Simulation summary

Crystal & Symmetry & Functional & Total magnetic moment per atom [μ_B/atom] \\
\hline
Rb4U3PuTe8 & R-3m, no. 166 & r2SCAN+rVV10 & 0.9 \\
RhPd6Ag & P4/mmm, no. 123 & r²SCAN & 0.4 \\